First-principles data

Calculations on Cu$_{2}$CrSe$_{4}$ in P$\bar{4}$2m, #111 with DFT-HSE06 yield a theoretical minimum direct band gap of 0.859 eV.

With OFR2, we obtain for α-GeTe in R3m, #160 ([1$\bar{1}$00], [11$\bar{2}$0] shear strain component = +4.5%) a strain energy per atom of 7.404 meV/atom and a shear stress of 1.898 GPa.

With optB86b-vdW+U, we obtain for hexagonal U$_{3}$O$_{8}$ (initialized in the P$\bar{6}$2m phase) a highest spin magnetic moment among all atomic sites of 0.764 μB.

With r2SCAN+rVV10, we obtain for FeV2Si2 in P4/mbm a net spin moment of 0.55 μ_B/atom.

Calculations on W2CoPtSi2 in R-3m with MACE-MPA-0 (machine-learned potential) (remark: doubtful: it relaxed to a cell whose proportions differ from the given one's by over 8%) yield an elastic stiffness constant C$_{44}$ of 3.64 GPa and an isotropic Poisson ratio (VRH) of 0.456.

With HISS, we obtain for ZrAlNi$_{6}$ in P4/mmm, #123 an average DOS within approximately ±0.2 eV of the Fermi level of 0.284 states/eV per atom.

Calculations on La$_{4}$Ru$_{3}$Cu in Pmm2, #25 with DFT-r2SCAN yield a ΔH$_{f}$ of -0.21 eV atom⁻¹.

With DFT-PBEsol, we obtain for Fr$_{2}$PtH$_{4}$ in I4/mmm, #139 a lowest zone-center optical phonon frequency (negative if imaginary) of 24.78 cm-1, an average ε$_{∞}$ of 3.203, an isotropically averaged refractive index n(λ → ∞) of 1.790 and a birefringence (n$_{e}$ − n$_{o}$) of -0.018.

Calculations on CaTiAs$_{2}$O$_{8}$ in C2/m, #12 with DFT-PBEsol yield an onset energy of strong light absorption (abs. coeff. 10/μm) of 3.333 eV, a R at 589 nm of 13.93 %, a refractive index at 589 nm of 2.191, a k at 589 nm of 0.010, a refractive index at 193 nm of 1.959 and a k at 193 nm of 0.990.

With MGGAC, we obtain for CuAgBi$_{2}$O$_{4}$ in P1, #1 a theoretical minimum direct band gap of 0.924 eV.

With DFT-PBEsol, we obtain for YPd$_{5}$Se in P4/mmm, #123 a volume of 16.8 A^3/atom.

Calculations on IrRu8 in I4/mmm with SevenNet-l3i5 (machine-learned potential) yield a lowest zone-center optical phonon frequency (negative if imaginary) of 66.35 cm-1.